DFT results

Crystal	Symmetry	Case	Theory	Remark	Result
Al2 cluster on H-terminated Si(111) (one H per top Si atom)	-	lowest form found, unreacted with the surface	r2SCAN+rVV10	this method missed its lab check; the intact adatom is only metastable; rests on an intact structure that is metastable against reacting with the surface	binding energy per atom against isolated adatoms (positive if bound) 0.50 eV; energy to detach one atom as an isolated adatom 1.01 eV
a shorted capacitor of polar (Pca21) ZrO2 (001) between N-ended VN(111) electrodes	-	8 cation planes thick, rock-salt VN strained to fit the film, abrupt single-domain model, polarization counted from cubic fluorite	RPBE on r2SCAN+rVV10 geometries	the same calculation in HSE06 missed its lab check; the electrode is strained by up to 5.0%; an electrode reconstructed	electron barrier (interface that the polarization points toward) 2.54 eV; hole barrier (interface that the polarization points toward) 1.45 eV
1T-HfS2	-	Ti_Hf center, with the pure elements as reservoirs	r2SCAN+rVV10 with HSE06 band edges	not checked against measurements	formation energy with Fermi level in mid gap 1.02 eV; most stable charge with Fermi level in mid gap 0.00 e
ordered Hf0.5Zr0.5O2	Pc	Ta_Hf-Ga_Hf, polar orthorhombic phase, Hf and Zr in alternate (001) planes, charge -1, spin 1/2, about C1 symmetry, nucleus: O with 1 Ga at 2.06 Å, 2 Zr at 2.16 to 2.29 Å and 1 Ta at 2.25 Å, 2.25 Å from the atom with the most spin	r2SCAN on HSE06 geometries	-	quadrupole coupling eQVzz/h of ¹⁷O -2.10 MHz; net spin on the atom (in its Voronoi cell) 0.036 electrons
HfO2	Pca21	Si_Hf-C_O, charge +1, spin 1/2, on the O site with 4 Hf at a mean 2.18 Å, about C1 symmetry, nucleus: C with 1 O at 1.43 Å, 1 Si at 1.85 Å and 2 Hf at 2.35 to 2.82 Å, part of the defect and with the most spin	r2SCAN on HSE06 geometries	the electron may be partly the host's own	net spin on the atom (in its Voronoi cell) 0.722 electrons
non-crystalline Y2O3	-	one triplet O2 molecule, at one cell's lowest site, centred 1.74 Å from the nearest atom of the undisturbed glass, closest contact O to O 2.43 Å, at rest	r2SCAN+rVV10	a learned potential made the glass; bonds of the glass change; the search can miss sites where the gas takes an electron or reacts; the gas is partly an ion, which semilocal DFT favours	Bader charge of the molecule -0.40 e; share of the free molecule's spin that stays on it 0.81; bond length in the molecule 1.262 Å; largest displacement of an atom of the glass 1.19 Å; strain energy of the glass 0.38 eV; strain energy that stays once the gas is removed 0.05 eV
H-terminated diamond(100)-(2×1), one H per dimer atom	-	etch step (*C)2(*CH)CH + HCl(g) → (*C)2(*CH)CCl + H2(g) (HCl replacing H), 1.01 nm² cell	transition-state theory on rev-vdW-DF2//r2SCAN+rVV10	r2SCAN+rVV10 missed its lab check on barriers	log10 of the rate of crossing the barrier in s⁻¹ (from the gas at 1 Torr, per free site, 25 °C) -42.8; log10 of the rate of crossing the barrier in s⁻¹ (from the gas at 1 Torr, per free site, 250 °C) -22.5; log10 of the rate of crossing the barrier in s⁻¹ (from the gas at 1 Torr, per free site, 600 °C) -11.4; log10 of the rate constant of crossing the barrier in s⁻¹ (from the adsorbed state, 25 °C) -36.4
hydroxylated (0001) surface of α-Al2O3 with OH coverages of 5.1 nm⁻² (terminal) and 5.1 nm⁻² (bridging)	-	C atom (bonded to H and 2 C) of intact adsorbed acetylacetone (enol), coverage 0.73 per nm²	r2SCAN+rVV10	a bond of the surface opens	bond length C-H 1.08 Å; shortest bond length C-C 1.38 Å; longest bond length C-C 1.41 Å; height above the adsorbate-free surface's top heavy atom 1.9 Å
uncovered (111) face of rhodium	-	surface Rh atom (bonded to 9 Rh, and to Cl and W of the adsorbate; 0.2 Å above the adsorbate-free surface's top heavy atom; one of 2 alike) beside intact adsorbed WCl5, coverage 1.01 per nm²	r2SCAN ΔSCF on r2SCAN+rVV10 geometries	its lab check passed, but had no case like this; includes a rearrangement of the slab; may be in another magnetic state; at best metastable, as a reacted form is lower	core-level Rh 3d5/2 binding energy (from the Fermi level, calibrated to one measured line) 306.89 eV; core-level Rh 3d5/2 binding-energy shift (relative to the substrate's own line) -0.33 eV; initial-state part of the Rh 3d5/2 shift (relative to the substrate's own line) -0.23 eV; final-state (screening) part of the Rh 3d5/2 shift (relative to the substrate's own line) -0.10 eV
O interstitial in an amorphous In-Ga mixed oxide (In:Ga = 1:5 by moles of metal)	-	Fermi level at the conduction band minimum, against ½O2	r2SCAN	a learned potential made the glass; not checked against measurements, and a related check on crystals missed	standard deviation over sites of the formation energy (charge 0) 0.17 eV; standard deviation over sites of the formation energy (charge -2) 0.34 eV
beta-Si3N4	-	B_Si center, neutral, 1 unpaired electron, 1e20 defects/cm³, averaged over directions	HSE06 (partly with r2SCAN force constants) + T-matrix and Boltzmann transport	the same calculation in r2SCAN missed its lab check; leaves out scattering by the defect's spin or reorientation; this method makes the pure crystal's conductivity far too high; a defect's relative effect may be much too large	reduction of the lattice thermal conductivity at 300 K 27 %
Ta2AlC	P63/mmc	La diffusion via vacancies, on Al's site, paired with a vacancy of Al	r2SCAN	not checked against measurements; the host rearranges differently round the pair and the lone vacancy; in the lowest pair an atom of Ta has filled the Al vacancy and left its own site empty	solute-vacancy binding energy (positive if they attract) 1.10 eV
HF2⁻-mediated Si–O bond scission in aqueous Si(C2H5)(CH3)2-OSiH3 (a molecular model of a silylated oxide or low-dielectric-constant film)	-	3 further explicit waters, etchant at 1 mol/L, associative path	ωB97M-V/C-PCM//B3LYP-D4	this method missed its lab check	Gibbs energy of the reactant complex relative to the separated reactants (25 °C) 32.0 kJ/mol; Gibbs energy of the first transition state relative to the separated reactants (Si-F forms, 25 °C) 93.7 kJ/mol; Gibbs energy of the intermediate relative to the separated reactants (adduct, 25 °C) 84.3 kJ/mol; Gibbs energy of the second transition state relative to the separated reactants (Si-O breaks and H transfer, 25 °C) 87.8 kJ/mol; Gibbs energy of the product complex relative to the separated reactants (25 °C) 39.3 kJ/mol
ordered In0.25Al0.75P	P-43m	Mo_i center, an ordered alloy	DD-RSH-CAM	a lower state may be missing; this method missed its lab check on levels	emission width at 300 K (hole capture at charge 0) 0.25 eV
hexagonal La2O3	P-3m1	Cr_La center, charge -2, spin 5/2, about C1 symmetry, nucleus: O with 4 La at 2.33 to 2.65 Å, 2.89 Å from the atom with the most spin	HSE06	this charge is never the stable one; the ground state is unsure	principal ¹⁷O hyperfine value (smallest in size) -3.22 MHz; principal ¹⁷O hyperfine value (middle in size) -3.32 MHz; principal ¹⁷O hyperfine value (largest in size) -6.67 MHz; core-polarization part of the isotropic ¹⁷O hyperfine coupling 0.72 MHz
amorphous InGaZnO4 of low density (5.24 g/cm³)	-	O atom (neighbours Zn at 1.97 Å (which has 4 O), In at 2.14 Å (3 O), In at 2.19 Å (6 O), In at 2.25 Å (5 O); 2.92 Å from the defect) at an O vacancy holding one H (charge 0; as H on metal; the missing O was bonded to 2 In and 2 Zn; nearest metals Zn at 1.8 Å, Zn at 2.0 Å, Ga at 3.3 Å, In at 3.3 Å and In at 3.4 Å)	LAK on r2SCAN geometries	a learned potential made the glass; it may ionize in a larger cell; this form is never the stable one in HSE06	net s spin on the atom (in its PAW sphere) 0.011 electrons; net p spin on the atom (in its PAW sphere) 0.091 electrons
low-cristobalite SiO2(101) carrying 4.9 single (Q³) SiOH groups per 100 Å²	-	reaction Si-O-H* + LaCp3 → Si-O-La(C5H5)2* + CpH (next cycle's ligand exchange; following O-H* + SiCl4 → O-SiCl3* + HCl and then O-SiCl3* + H2O → O-SiCl2(OH)* + HCl and then O-SiCl2(OH)* + H2O → O-SiCl(OH)2* + HCl and then O-SiCl(OH)2* + H2O → O-Si(OH)3* + HCl; the grafted Si is bonded to one O of the surface), 1.63 nm² cell	transition-state theory on r2SCAN+rVV10	this method missed its lab check on barriers; the products lie above the transition state	log10 of the rate constant of crossing the barrier in s⁻¹ (from the adsorbed state, 100 °C) 6.1; log10 of the rate constant of crossing the barrier in s⁻¹ (from the adsorbed state, 200 °C) 7.6; log10 of the rate constant of crossing the barrier in s⁻¹ (from the adsorbed state, 300 °C) 8.5; log10 of the rate constant of crossing the barrier in s⁻¹ (from the adsorbed state, 400 °C) 9.2
a Si vacancy with added 2 H near the interface of SiO2 on Si(001) (model 2)	-	2.7 Å into the Si from interface 1	HSE06	one site in one model	net spin moment (charge state 0) 0.00 μB
Si2Cl6(ads) on TaSi2(10-12) (Si-term., 6.5 CH3O/nm² preadsorbed)	-	1.53 nm² cell	rev-vdW-DF2	-	net Bader charge on the adsorbate 0.00 e; work function change on adsorption 0.07 eV; highest harmonic wavenumber of the adsorbate 594 cm-1
a-InZnO (In:Zn = 2:1)	-	In atom (bonded to 6 O at 2.12 to 2.35 Å), defect-free, quenched sample 5	HSE06 on r2SCAN geometries	such values missed their lab check, which had only other elements; a learned potential made the glass	quadrupole coupling C_Q of ¹¹⁵In 138 MHz
zincblende SiC	-	P_Si-C_Si, 3C polytype, charge +1, Cs symmetry, atom: the defect's C, with 4 C as neighbours	r2SCAN	-	on-site force constant (stiffest axis, with all other atoms held) 21.8 eV/Å²; on-site force constant (middle axis, with all other atoms held) 21.2 eV/Å²; on-site force constant (softest axis, with all other atoms held) 18.8 eV/Å²
perovskite-type BaZrO3 co-doped on the Zr sublattice with 1 Ga and 1 Ta per 8 formula units	-	lowest arrangement found, stress-free, space group P4/m, pseudocubic axes a ≤ b ≤ c	PBEsol on r2SCAN+rVV10 geometries	not checked against measurements; its symmetry isn't settled	mean Born effective charge of Ba along a 2.76 e; mean Born effective charge of Ba along b 2.76 e; mean Born effective charge of Ba along c 2.76 e; mean Born effective charge of Zr along a 6.07 e; mean Born effective charge of Zr along b 6.08 e; mean Born effective charge of Zr along c 6.08 e
zinc-blende GaP	F-43m	Zn on Ga's site next to a vacancy of P, charge +1, spin 1/2, about C3v symmetry, nucleus: P with 4 Ga at 2.32 to 2.39 Å, 2.32 Å from the atom with the most spin, mean of 3 alike	HSE06	this charge is never the stable one	net spin on the atom (in its Voronoi cell) 0.023 electrons; net s spin on the atom (in its PAW sphere) 0.001 electrons; net p spin on the atom (in its PAW sphere) 0.009 electrons; net d spin on the atom (in its PAW sphere) 0.002 electrons
a-GaZnO (Ga:Zn = 1:2)	-	O atom (neighbours Zn at 1.88 Å (which has 2 O), Zn at 1.89 Å (4 O), Zn at 1.93 Å (4 O); 3.45 Å from the defect) at an O vacancy holding one H (charge 0; as H on metal; the missing O was bonded to 1 Ga and 3 Zn; nearest metals Ga at 2.0 Å, Zn at 2.0 Å, Zn at 2.5 Å, Zn at 2.5 Å and Zn at 2.8 Å)	r2SCAN	not checked against measurements; a learned potential made the glass; this form is never the stable one in HSE06	isotropic ¹⁷O hyperfine coupling -108 MHz; principal ¹⁷O hyperfine value (smallest in size) -87.0 MHz; principal ¹⁷O hyperfine value (middle in size) -87.0 MHz; principal ¹⁷O hyperfine value (largest in size) -151 MHz